{"formula": "monoclinic HfO2", "sg": "P21/c", "case": "Y on Hf's site next to Zr on Hf's site, charge 0, spin 1/2, about C1 symmetry, nucleus: Y with 7 O at 2.16 to 2.37 Å, part of the defect, 2.37 Å from the atom with the most spin", "xc": "PBEsol on HSE06 geometries", "site spin magnetisation (Voronoi-cell integration) [electrons]": -0.004}
{"formula": "amorphous 1:3:6 indium-gallium-zinc oxide", "case": "O atom (of a hydroxyl; neighbours Ga at 1.96 Å (which has 5 O), Zn at 2.00 Å (4 O); H at 0.976 Å; 0.98 Å from the defect) at interstitial H (charge +1; as a hydroxyl; nearest metals Ga at 2.4 Å, Zn at 2.6 Å, Zn at 2.6 Å, Ga at 2.8 Å and Zn at 3.1 Å)", "xc": "r2SCAN with a full core hole", "remark": "such values missed their lab check; a learned potential made the glass", "O K-edge absorption onset shift relative to the same atom without the defect [eV]": 1.94, "E_centroid(with defect) − E_centroid(without defect) for the same atom's O K-edge absorption [eV]": 1.06}